{"compound": "wurtzite GaN", "space_group": "P63mc", "system": "Fe on Ga's site next to interstitial Be, charge +1, spin 2, about Cs symmetry, nucleus: Ga with 4 N at 1.92 to 1.96 Å, 3.23 Å from the atom with the most spin", "method": "hybrid DFT (HSE06)", "remark": "the isotropic part lacks core polarization", "⁶⁹Ga A-tensor eigenvalue of least magnitude [MHz]": 11.0, "⁶⁹Ga principal hyperfine coupling constant (second largest in magnitude) [MHz]": 11.6, "gallium-69 hyperfine parameter along the principal axis of strongest coupling [MHz]": 14.6}